With DFT (r2SCAN), we obtain for Ta4N5 (I4/m) a states at Fermi level with spin-orbit coupling of 0.16 per eV per atom and a cohesive energy with spin-orbit coupling of 7.26 eV/atom.
Calculations on the (10-14) surface of Ba3ZnO4 (R-3c) (ending in Ba over O) with DFT (r2SCAN) yield a tensile surface stress averaged over directions of 0.0 N/m.
With DFT (r2SCAN), we obtain for a (0 1 0)-oriented surface of LaCuGe2 (Cmcm) (Cu termination above 2 Ge) a work function of 4.54 eV.
With hybrid DFT (HSE06), we obtain for a (11-20)-oriented surface of CaIn2SnO6 (R3) (O termination above O and O, from the bulk band edges) an ionization energy of 8.07 eV.